Formula	Case	Theory	Remark	Result
amorphous 2:3:1 indium-gallium-zinc oxide	O atom (bonded to 2 In and 1 Ga; 3.70 Å from the defect) at an O vacancy with one H 2.5 Å away (charge -1; as H on metal; the missing O was bonded to 2 Ga and 1 Zn; the metals nearest to the vacant site are Ga at 1.4 Å, Zn at 1.6 Å, Ga at 2.9 Å, Ga at 3.4 Å and Zn at 3.4 Å)	r2SCAN	such values missed their lab check; a learned potential made the glass; metals trap two of the electrons, and in HSE06 such forms are almost never as stable as charge +1	electric quadrupole coupling constant C_Q of the O-17 nucleus 5.17 MHz; EFG asymmetry parameter η 0.34
amorphous 1:3:2 indium-gallium-zinc oxide	O atom (bonded to 1 In, 1 Ga and 1 Zn; 3.41 Å from the defect) at interstitial H (charge +1; as a hydroxyl; nearest metals Ga at 2.5 Å, Ga at 2.5 Å, Ga at 3.3 Å, Zn at 3.4 Å and Ga at 3.5 Å)	LAK on r2SCAN geometries	such values missed their lab check; a learned potential made the glass	electric quadrupole coupling constant C_Q of the O-17 nucleus 4.77 MHz
amorphous In-Ga-O with In:Ga = 1:1	O atom (bonded to 2 In and 1 Ga; 3.61 Å from the defect) at interstitial H (charge +1; as a hydroxyl; nearest metals In at 2.5 Å, In at 2.6 Å, In at 2.7 Å, Ga at 2.8 Å and Ga at 2.8 Å)	HSE06 on r2SCAN geometries	such values missed their lab check; a learned potential made the glass; includes a lasting rearrangement of the glass	electric quadrupole coupling constant C_Q of the O-17 nucleus 5.79 MHz
amorphous 2:1:3 indium-gallium-zinc oxide	O atom (bonded to 2 In, 1 Ga and 1 Zn; 3.70 Å from the defect) at an O vacancy (charge 0; the missing O was bonded to 3 In and 1 Zn; nearest metals In at 1.7 Å, Zn at 1.9 Å, In at 2.5 Å, In at 2.6 Å and In at 3.2 Å)	LAK on r2SCAN geometries	such values missed their lab check; a learned potential made the glass; includes a lasting rearrangement of the glass	electric quadrupole coupling constant C_Q of the O-17 nucleus -2.84 MHz
amorphous Ga-Zn-O with Ga:Zn = 5:1	O atom (bonded to 3 Ga at 1.83 to 1.88 Å), defect-free, quenched sample 7	LAK on r2SCAN geometries	such values missed their lab check; a learned potential made the glass	electric quadrupole coupling constant C_Q of the O-17 nucleus 5.42 MHz
amorphous In-Zn-O with In:Zn = 5:1	O atom (bonded to 3 In and 1 Zn; 3.93 Å from the defect) at interstitial H (charge -1; as a hydroxyl; nearest metals Zn at 2.5 Å, In at 2.6 Å, In at 2.6 Å, In at 2.7 Å and In at 3.1 Å)	HSE06 on r2SCAN geometries	such values missed their lab check; a learned potential made the glass; it may ionize in a larger cell; metals trap two of the electrons, and in HSE06 such forms are almost never as stable as charge +1; includes a lasting rearrangement of the glass	electric quadrupole coupling constant C_Q of the O-17 nucleus -2.04 MHz
amorphous In-Ga-O with In:Ga = 1:5	O atom (bonded to 3 Ga; 1.75 Å from the defect) at interstitial H (charge -1; as a hydroxyl; nearest metals Ga at 2.2 Å, Ga at 2.3 Å, Ga at 2.3 Å, Ga at 2.6 Å and Ga at 2.7 Å)	r2SCAN	such values missed their lab check; a learned potential made the glass; metals trap two of the electrons, and in HSE06 such forms are almost never as stable as charge +1; includes a lasting rearrangement of the glass	electric quadrupole coupling constant C_Q of the O-17 nucleus 4.41 MHz; EFG asymmetry parameter η 0.62
amorphous In-Ga-Zn oxide (In:Ga:Zn = 3:2:1)	O atom (bonded to 4 In; 3.24 Å from the defect) at an O vacancy holding one H (charge -1; as H on metal; the missing O was bonded to 3 In; nearest metals In at 1.9 Å, In at 2.0 Å, In at 2.4 Å, In at 3.0 Å and Ga at 3.5 Å)	r2SCAN	such values missed their lab check; a learned potential made the glass; metals trap two of the electrons, and in HSE06 such forms are almost never as stable as charge +1	electric quadrupole coupling constant C_Q of the O-17 nucleus 1.72 MHz; EFG asymmetry parameter η 0.77